Calculated properties

When the reaction O-H* + Si2Cl6 → O-Si(SiCl3)Cl2* + HCl (first ligand exchange; SiCl3 = trichlorosilyl) on Si(100)-2×1 slab with one OH on every dimer atom on one side of the row and one H on every dimer atom on the other (1.18 nm² cell) is calculated with HSE06-D3(BJ)//r²SCAN+rVV10 with a CCSD(T) cluster correction (remark: r2SCAN+rVV10 missed its lab check on barriers; a higher saddle may lie on the way; a lower path may exist), the E<sub>act</sub> (adsorbed reactants → TS) is 0.57 eV, the TS energy relative to isolated reactants is -0.15 eV, the E(TS) − E(adsorbed products) is 0.82 eV and the overall ΔE‡ including the desorption step (greatest rise from any state to any that follows it) is 0.57 eV. When the reaction O-SnMe(NMe2)2* + O3 → O-Sn(NMe2)2(OOOMe)* (oxidant's insertion; following O-H* + SnMe(NMe2)3 → O-SnMe(NMe2)2* + HNMe2; the grafted Sn is bonded to one O of the surface) on α-cristobalite SiO<sub>2</sub>(101) surface with a single-silanol density of 4.9 nm⁻² (1.63 nm² cell) is calculated with RPBE//r²SCAN+rVV10 (remark: not checked against measurements; a spin crossing wasn't calculated; a structure isn't fully relaxed; its electronic state is in doubt; one determinant describes ozone poorly; the surface has already gained unpaired spins), the barrier height referenced to the adsorbed state is 1.00 eV. When the reaction Cl* + H* → HCl(g) (recombinative desorption) at two top atoms that face each other across a trough (Ga-Cl and Sb-H) on otherwise bare GaSb(110) (1.58 nm² cell) is calculated with r²SCAN+rVV10 (remark: this method missed its lab check on barriers), the E<sub>a</sub> is 0.50 eV, the reverse activation barrier measured from the adsorbed final state is 0.06 eV and the E<sub>a</sub>,overall incl. desorption (largest energy increase from any state to a later one) is 0.91 eV. When the etch step (*Ge)GeBr3 + F(g) → *Ge• + GeBr3F(g) (F• breaking the last Ge-Ge back bond; once the site has reacted with 2 Br2) on Ge(100)-(2×1), with one Br on each dimer atom (1.28 nm² cell) is calculated with HSE06-D3(BJ)//r²SCAN+rVV10 with a ωB97M-V cluster correction (remark: r2SCAN+rVV10 missed its lab check on barriers; includes the strain of a crowded layer; semilocal DFT tends to lower or remove radicals' barriers), the E(TS) − E(adsorbed state) is 0.08 eV and the transition state energy with respect to the separated reactants is -0.57 eV. When the etch step (*Ge)(*Si)(*SiH)GeF + HF(g) → (*Ge)(*SiH)GeF2 + *SiH (HF breaking the Ge-Si back bond) on (2×1) Si<sub>0.5</sub>Ge<sub>0.5</sub>(100) with one hydrogen atom chemisorbed on each atom of the surface dimers (at the Ge that starts bonded to F at 1.77, Si at 2.40, Si at 2.46 and Ge at 2.44 Å, whose 2.40 Å bond breaks, 1.22 nm² cell) is calculated with rev-vdW-DF2//r²SCAN+rVV10 (remark: r2SCAN+rVV10 missed its lab check on barriers; one random arrangement of the alloy), the E<sub>act</sub> (adsorbed reactants → TS) is 1.76 eV, the TS energy relative to isolated reactants is 1.24 eV and the E<sub>a</sub>,rev is 1.33 eV. When the reaction O-H* + ZrCl4 → O-ZrCl3* + HCl (first ligand exchange) on hydroxylated α-Al<sub>2</sub>O<sub>3</sub>(0001) (5.1 terminal OH nm⁻², 5.1 bridging OH nm⁻²) (1.37 nm² cell) is calculated with HSE06-D3(BJ)//r²SCAN+rVV10 (remark: r2SCAN+rVV10 missed its lab check on barriers; other bonds change too), the E<sub>act</sub> (adsorbed reactants → TS) is 1.08 eV and the overall ΔE‡ including the desorption step (greatest rise from any state to any that follows it) is 1.24 eV. When the ligand transfer F* + GeCl4 → Cl* + GeFCl3, which hands Cl to a top Hf atom (originally bonded to 5 F and 1 O) on amorphous HfO2 with 6.7 F per nm² (1.19 nm² cell) is calculated with ωB97M-V//r²SCAN+rVV10 (remark: r2SCAN+rVV10 missed its lab check on barriers; one patch of a glass that a learned potential made; the barrier may be largely the molecule's release from another site; the surface is metastable, as it has a lower form), the E(TS) − E(adsorbed state) is 0.94 eV, the transition state energy with respect to the separated reactants is 0.16 eV, the reverse reaction barrier with the products still adsorbed is 0.46 eV and the E<sub>a</sub>,overall (largest rise from any state to a later one, incl. desorption) is 1.10 eV. When the etch step (*N)2(*NH)SiF + HF(g) + H2O(g) → (*N)2SiF2···*NH2 + H2O(g) (HF adding across the Si-N back bond (to *NH), with H2O as the proton's relay) on β-Si3N4(0001) with 6.0 NH2 and 6.0 NH per nm² (1.50 nm² cell) is calculated with r²SCAN+rVV10 (remark: this method missed its lab check on barriers; a lower path may exist), the E(TS) − E(adsorbed state) is 1.49 eV, the transition state energy with respect to the separated reactants is 0.06 eV, the reverse activation energy from an intermediate is 0.93 eV and the E<sub>a</sub>,overall (largest rise from any state to a later one, incl. desorption) is 1.50 eV.